Formula & Symmetry & Case & Method & net magnetization [μ_B/atom] \\
\hline
CoS$_2$ & Pa$\bar{3}$, No. 205 & (001)-oriented surface, 5.4 Å film & DFT (PBE) & 0.3 \\
TiCrSe$_2$ & P$\bar{3}$m1, No. 164 & (11$\bar{2}$0)-oriented surface, 3.6 Å film & DFT (PBE) & 1.0 \\